Calculated properties

Within DFT-PBEsol, a 5-atom Nb cluster on monolayer WS2 (lowest form found, unreacted with the surface) (remark: the same calculation in r2SCAN+rVV10 missed its lab check; the program warned about an electronic state) is found to have a binding energy per atom relative to free atoms (positive = bound) of 5.24 eV.